DFT results

Within HSE06, ZnHfN2 [Pna21] is found to have a calculated band gap Eg of 3.65 eV.